H_i in a-InGaZnO₄ (quench rate 3 K/ps), 168-atom supercell, sample 4
functional: r2SCAN + transition-state theory
remark: a learned potential made the glass; not checked against measurements
ratio of the proton's diffusivity to the deuteron's (at 100 °C): 1.9
ratio of the proton's diffusivity to the deuteron's (at 200 °C): 1.6
ratio of the proton's diffusivity to the deuteron's (at 300 °C): 1.4
ratio of the proton's diffusivity to the deuteron's (at 400 °C): 1.3

interstitial hydrogen in amorphous indium zinc oxide (In:Zn = 5:1), 174-atom supercell, sample 7
functional: r2SCAN + transition-state theory
remark: a learned potential made the glass; not checked against measurements
ratio of the proton's diffusivity to the deuteron's (at 100 °C): 3.3
ratio of the proton's diffusivity to the deuteron's (at 200 °C): 2.5
ratio of the proton's diffusivity to the deuteron's (at 300 °C): 2.1
ratio of the proton's diffusivity to the deuteron's (at 400 °C): 1.9

interstitial H in amorphous In-Ga-Zn oxide (In:Ga:Zn = 10:1:1), 177-atom sample no. 5
functional: r2SCAN + transition-state theory
remark: a learned potential made the glass; not checked against measurements
ratio of the proton's diffusivity to the deuteron's (at 100 °C): 1.1
ratio of the proton's diffusivity to the deuteron's (at 200 °C): 1.2
ratio of the proton's diffusivity to the deuteron's (at 300 °C): 1.2
ratio of the proton's diffusivity to the deuteron's (at 400 °C): 1.3

hydrogen interstitial defect in amorphous In-Ga-Zn oxide of metal composition In:Ga:Zn = 4:1:1, 174-atom supercell, sample 4
functional: r2SCAN + transition-state theory
remark: a learned potential made the glass; not checked against measurements
ratio of the proton's diffusivity to the deuteron's (at 100 °C): 1.2
ratio of the proton's diffusivity to the deuteron's (at 200 °C): 1.2
ratio of the proton's diffusivity to the deuteron's (at 300 °C): 1.3
ratio of the proton's diffusivity to the deuteron's (at 400 °C): 1.3

interstitial hydrogen in amorphous gallium zinc oxide (Ga:Zn = 5:1), 174-atom supercell, sample 6
functional: r2SCAN + transition-state theory
remark: a learned potential made the glass; not checked against measurements
ratio of the proton's diffusivity to the deuteron's (at 100 °C): 3.6
ratio of the proton's diffusivity to the deuteron's (at 200 °C): 2.4
ratio of the proton's diffusivity to the deuteron's (at 300 °C): 1.9
ratio of the proton's diffusivity to the deuteron's (at 400 °C): 1.7

interstitial H in amorphous In-Ga-Zn oxide (In:Ga:Zn = 5:1:6), 162-atom sample no. 4
functional: r2SCAN + transition-state theory
remark: a learned potential made the glass; not checked against measurements
ratio of the proton's diffusivity to the deuteron's (at 100 °C): 2.9
ratio of the proton's diffusivity to the deuteron's (at 200 °C): 2.2
ratio of the proton's diffusivity to the deuteron's (at 300 °C): 1.8
ratio of the proton's diffusivity to the deuteron's (at 400 °C): 1.7

hydrogen interstitial defect in amorphous In-Ga-Zn oxide of metal composition In:Ga:Zn = 1:2:1, 171-atom supercell, sample 3
functional: r2SCAN + transition-state theory
remark: a learned potential made the glass; not checked against measurements
ratio of the proton's diffusivity to the deuteron's (at 100 °C): 3.7
ratio of the proton's diffusivity to the deuteron's (at 200 °C): 2.5
ratio of the proton's diffusivity to the deuteron's (at 300 °C): 2.1
ratio of the proton's diffusivity to the deuteron's (at 400 °C): 1.9

hydrogen interstitial defect in amorphous In-Ga-Zn oxide of metal composition In:Ga:Zn = 2:1:1, 171-atom supercell, sample 7
functional: r2SCAN + transition-state theory
remark: a learned potential made the glass; not checked against measurements
ratio of the proton's diffusivity to the deuteron's (at 100 °C): 1.4
ratio of the proton's diffusivity to the deuteron's (at 200 °C): 1.4
ratio of the proton's diffusivity to the deuteron's (at 300 °C): 1.4
ratio of the proton's diffusivity to the deuteron's (at 400 °C): 1.4

hydrogen interstitial defect in amorphous In-Ga-Zn oxide of metal composition In:Ga:Zn = 5:1:3, 168-atom supercell, sample 3
functional: r2SCAN + transition-state theory
remark: a learned potential made the glass; not checked against measurements
ratio of the proton's diffusivity to the deuteron's (at 100 °C): 3.6
ratio of the proton's diffusivity to the deuteron's (at 200 °C): 2.8
ratio of the proton's diffusivity to the deuteron's (at 300 °C): 2.4
ratio of the proton's diffusivity to the deuteron's (at 400 °C): 2.1

interstitial H in amorphous In-Ga-Zn oxide (In:Ga:Zn = 1:1:2), 162-atom sample no. 1
functional: r2SCAN + transition-state theory
remark: a learned potential made the glass; not checked against measurements
ratio of the proton's diffusivity to the deuteron's (at 100 °C): 2.0
ratio of the proton's diffusivity to the deuteron's (at 200 °C): 1.8
ratio of the proton's diffusivity to the deuteron's (at 300 °C): 1.6
ratio of the proton's diffusivity to the deuteron's (at 400 °C): 1.5

hydrogen interstitial defect in amorphous In-Ga-Zn oxide of metal composition In:Ga:Zn = 2:1:2, 161-atom supercell, sample 5
functional: r2SCAN + transition-state theory
remark: a learned potential made the glass; not checked against measurements
ratio of the proton's diffusivity to the deuteron's (at 100 °C): 3.0
ratio of the proton's diffusivity to the deuteron's (at 200 °C): 2.2
ratio of the proton's diffusivity to the deuteron's (at 300 °C): 1.8
ratio of the proton's diffusivity to the deuteron's (at 400 °C): 1.7

interstitial H in amorphous In-Ga-Zn oxide (In:Ga:Zn = 2:2:1), 168-atom sample no. 2
functional: r2SCAN + transition-state theory
remark: a learned potential made the glass; not checked against measurements
ratio of the proton's diffusivity to the deuteron's (at 100 °C): 3.3
ratio of the proton's diffusivity to the deuteron's (at 200 °C): 2.5
ratio of the proton's diffusivity to the deuteron's (at 300 °C): 2.1
ratio of the proton's diffusivity to the deuteron's (at 400 °C): 1.8

interstitial H in amorphous In-Zn oxide (In:Zn = 1:5), 150-atom sample no. 4
functional: r2SCAN + transition-state theory
remark: a learned potential made the glass; not checked against measurements
ratio of the proton's diffusivity to the deuteron's (at 100 °C): 2.0
ratio of the proton's diffusivity to the deuteron's (at 200 °C): 1.9
ratio of the proton's diffusivity to the deuteron's (at 300 °C): 1.7
ratio of the proton's diffusivity to the deuteron's (at 400 °C): 1.6

H_i in a-Ga₂O₃, 180-atom supercell, sample 8
functional: r2SCAN + transition-state theory
remark: a learned potential made the glass; not checked against measurements
ratio of the proton's diffusivity to the deuteron's (at 100 °C): 2.4
ratio of the proton's diffusivity to the deuteron's (at 200 °C): 1.9
ratio of the proton's diffusivity to the deuteron's (at 300 °C): 1.7
ratio of the proton's diffusivity to the deuteron's (at 400 °C): 1.6

hydrogen interstitial defect in amorphous In-Ga-Zn oxide of metal composition In:Ga:Zn = 1:1:4, 156-atom supercell, sample 2
functional: r2SCAN + transition-state theory
remark: a learned potential made the glass; not checked against measurements
ratio of the proton's diffusivity to the deuteron's (at 100 °C): 1.2
ratio of the proton's diffusivity to the deuteron's (at 200 °C): 1.2
ratio of the proton's diffusivity to the deuteron's (at 300 °C): 1.2
ratio of the proton's diffusivity to the deuteron's (at 400 °C): 1.2